First-principles data

According to PBEsol, rhombohedral HfZrCN(11-20) surface (R3m) (4.9 Å thick film) has a N(E) within ~0.2 eV of E_F of 0.390 states/eV per atom.
According to PBE, collapsed tetragonal Ca122(101) surface (11.0 Å thick film) (remark: doubtful) has a N(E) within ~0.2 eV of E_F of 1.028 states/eV per atom.
At the MS2 level, Ru (Fm-3m) shows a N(E) within ~0.2 eV of E_F of 1.030 states/eV per atom and a mean Fermi velocity ⟨v_F⟩ of 6.995 10⁵ m/s.
At the PBE+D3(BJ) level, a sheet of HfZrAs2Br2 (P2/m) (2 layers) shows a N(E) within ~0.2 eV of E_F of 0.243 states/eV per atom.
At the AM05 level, NiRu (P4/mmm) shows a N(E) within ~0.2 eV of E_F of 1.323 states/eV per atom and a mean Fermi velocity ⟨v_F⟩ of 3.846 10⁵ m/s.
At the PBE level, tetragonal manganese distannide(101) surface (I4/mcm) (6.2 Å thick film) shows a N(E) within ~0.2 eV of E_F of 0.682 states/eV per atom, a DOS spin polarization near E_F of -23.96 % and a largest on-site spin moment of 3.430 μ_B.
According to WC, orthorhombic titanium monosilicide(010) surface (Cmmm) (10.3 Å thick film) has a N(E) within ~0.2 eV of E_F of 0.715 states/eV per atom.
According to PBEsol, hexagonal MgBi (P-6m2) has a N(E) within ~0.2 eV of E_F of 0.524 states/eV per atom.